Crystal; Symmetry; System; Method; Remark; Result
zinc-blende ZnSe; F-43m; Cl on Se's site next to Cl on Se's site; HSE; shallow levels aren't counted; most positive stable charge state 2 e
Ho2FeC4(011) slab; Ibam; top layer C, then HoC; r²SCAN; 4f moments left out; magnetization integrated within the sphere around each topmost Fe atom 1.99 μB
MnIr3Al4; Pmmm; (001) surface, ending in IrAl over MnAl and, on the other side, ending in IrAl over IrAl and MnAl; r²SCAN; -; "γ_avg 1.85 J m⁻²; directionally averaged mean tensile surface stress f 4.5 N/m"
ZrFe4P2; P42/mnm; (001) surface, ending in ZrFe4P2 over ZrFe4P2; r²SCAN; -; directionally averaged tensile surface stress 0.8 N/m
SrCd2Sb2(10-12) slab; P-3m1; top layer Sb, then Cd, from the bulk band edges; HSE; -; conduction band minimum below the vacuum level 3.8 eV
CuBSe2; Pna21; Si incorporated on the B sublattice; r2SCAN with HSE06 band edges; -; "(+/−) defect level above the top of the valence band 1.41 eV; (+/−) defect level below the bottom of the conduction band 1.19 eV"
PuOI; P4/nmm; -; r2SCAN+rVV10; -; "χ (monolayer) 4.42 eV; layer thickness between outermost atomic planes 6.10 angstrom; monolayer strain on release from the crystal -0.2 %; interlayer distance in the bulk crystal 9.19 angstrom; minimum interlayer atom–atom distance 4.20 angstrom"
Sr3In2P4; Pnnm; vanadium incorporated on the In sublattice; HSE; -; "(+/0) defect level above the top of the valence band 0.28 eV; (+/0) defect level below the bottom of the conduction band 1.05 eV; (0/−) defect level above the top of the valence band 1.17 eV; (0/−) defect level below the bottom of the conduction band 0.16 eV"